DFT results

r2SCAN meta-GGA gives orthorhombic Ta6AgPd3 in Amm2, #38 (in the Ta6AgAu3 lattice) (remark: without LO-TO splitting) a top zone-centre optical mode of 176 cm⁻¹.
PBEsol+DMFT gives MoTe2 in P-6m2 a highest long-lived on-site d-electron moment in the paramagnetic (PM) phase of 0.054 Bohr magnetons and a max. d-shell μ_inst of 1.784 Bohr magnetons.
HSEsol predicts that cubic PbTiF6 in Fm-3m, #225 (in the CaTiF6 lattice) has a lowest optical phonon frequency at Γ (imaginary shown as negative) of -132.4 cm⁻¹.
r2SCAN meta-GGA gives Cd2Zn3S5 in I-4m2 a lowest optical phonon frequency at Γ (imaginary shown as negative) of 45.56 cm⁻¹, a one-third of the trace of the high-frequency dielectric tensor of 5.495, a directionally averaged long-wavelength refractive index of 2.344 and an optical anisotropy Δn (n_e − n_o) of 0.018.